Calculated properties

PBEsol predicts that rhombohedral V₂CS(112̄0) surface (R3̄m, rhombohedral) (film 4.6 angstroms in thickness) has a surface energy γ of 2.2 J/m^2. r2SCAN predicts that rhombohedral Rh₂Co₅(112̄0) surface (R3̄m, rhombohedral) (film 3.8 angstroms in thickness) has an E_vac − E_F of 4.4 eV. r2SCAN+rVV10+SOC gives the (100) surface of LaGaAl3 (I4mm) (4.3 Å film) an E_vac − E_F of 4.2 eV. optB86b-vdW gives the neutral point defect Liᵢ in rhombohedral Rb₂AuCl (R3̄m, rhombohedral) (28-atom supercell, referenced to the pure elements) (remark: doubtful: it includes the strain energy of another functional's geometry) an E_form of 0.1 eV. r2SCAN predicts that the neutral point defect Agᵢ in hexagonal Au₆AgSn (P6̄m2, hexagonal) (supercell of 24 atoms) has a maximum host-atom displacement of 0.736 Å. rev-vdW-DF2 gives monoclinic TaSn₃Te₆Se₂ (Pm, monoclinic) a N(E) within ~0.4 eV of E_F of 0.515 states/eV per atom. HSE06 predicts that the neutral point defect V_P (site 1 of 2) in monoclinic In₇P₂Sb₅ (Cm, monoclinic) (supercell of 42 atoms) has a calculated energy gap between occupied and unoccupied states of 0.000 eV. r2SCAN gives the point defect Mo_Sn in rhombohedral Au₅Sn (R32, rhombohedral) (sublattice concentration 1/4) a lattice parameter a of 5.075 Å, a lattice parameter c of 14.58 Å, an average nearest-neighbor distance at the 12-coordinate dopant site of 2.876 Å and a ΔV_atom/V_atom of -1.691 %. HSE06 gives tetragonal LuPO₄ (P4/nbm, tetragonal) a calculated E_g of 6.4 eV. In the lab, LuPO4 (I41/amd) shows a band gap of 8.27 eV (approximate). HSE06 gives the point defect Hf_Sc in tetragonal ScAg₂Sb (P4/mmm, tetragonal) (sublattice concentration 1/8) a ΔE_sub of 1.1 eV. HSE06 gives monoclinic LaPdAuSn₂ (P2₁/m, monoclinic) a N(E) within ~0.2 eV of E_F of 0.343 states/eV per atom. r2SCAN gives the neutral point defect Hᵢ in orthorhombic Ti₂Ta₂CoAl₇ (Imm2, orthorhombic) (24-atom supercell, referenced to the pure elements) an E_form of 0.2 eV.